First-principles data

According to PBEsol, V4BaO9 (Pmmn) has a magnetization M of 0.3 μ_B/atom.
According to PBEsol, Pt2Fe3 (I4/mmm) has a magnetization M of 1.7 μ_B/atom.
According to r2SCAN-L, PdCo2Fe5 (I-4m2) (+1.5% (001) biaxial strain) has a magnetization M of 2.1 μ_B/atom.
At the GAM level, MnLi2TeO6 (R3) (up-up-down magnetic order) shows a magnetization M of 0.1 μ_B/atom.
At the r2SCAN-L level, Cu3Pd2Ni2Re (P4mm) shows a magnetization M of 0.3 μ_B/atom.
According to mBEEF, BiSnCoSb (Pm) has a magnetization M of 0.5 μ_B/atom.
At the HSE06 level, MnMgRb2F6 (P4/mmm) (+0.5% (001) biaxial strain) (remark: not the ground state) shows a magnetization M of 0.5 μ_B/atom.
At the HSE06 level, CrSnS2 (R-3m) (spins parallel) shows a magnetization M of 0.7 μ_B/atom.